According to r2SCAN with HSE06 band edges, a Mo vacancy in MoO3 (molybdenum oxide) (space group #33) (remark: further charges may be stable) has a transition level above valence band (+2/+1) of 1.26 eV, a transition level below conduction band (+2/+1) of 1.81 eV, a transition level above valence band (+1/0) of 1.34 eV, a transition level below conduction band (+1/0) of 1.74 eV, a transition level above valence band (0/-2) of 1.47 eV and a transition level below conduction band (0/-2) of 1.61 eV. According to HSE, La incorporated on the Zr sublattice in monoclinic ZrO2 (remark: the host may rearrange around La_Zr(+1)) has a transition level above valence band (+1/0) of 0.36 eV and a transition level below conduction band (+1/0) of 4.85 eV.